* α-cristobalite SiO2(101) with 4.9 single silanols per nm², band of the bend of OH bonded to Si (the higher in wavenumber of 2 such; one mode per cell) at the reacting site after the step O-H* + Hf(OiPr)4 → O-Hf(OiPr)3* + iPrOH, 1.6 nm² cell: r2SCAN+rVV10 (remark: not checked against measurements; the product may have lower forms) infrared intensity (per cell, field normal to the surface) 17 km/mol